First-principles data

monoclinic P21/c ZrO$_2$ with 6.25% cation-site Nd doping and 1.56% of O sites vacant for charge compensation, Zr$_{30}$Nd$_2$O$_{63}$ SQS supercell, one configuration, matched to the polar phase's (111) plane at +2% biaxial strain, own lowest-energy orientation; r²SCAN+rVV10; volumetric mass density 6.068 g/cm^3; effective frequency of the polar phonons 327 1/cm